hexafluorobutadiene adsorbed on bare Co(0001), molecular adsorbate, areal density 1.19 nm⁻² by r2SCAN+rVV10 → shortest interfacial C-Co bond, adsorbate C to substrate Co 1.91 Å, largest change in C-C bond length on adsorption 0.138 Å, largest Δr(C–F) upon adsorption 0.072 Å
CH3N(C)CH2C adsorbed on Al/Co-terminated CoAl(110) by rev-vdW-DF2 → nearest-neighbour C_ads–Co_surf distance 1.82 Å, nearest-neighbour C_ads–Al_surf distance 2.40 Å, carbon–carbon bond length in the adsorbate 1.51 Å, d_max(C-N) within the adsorbate 1.48 Å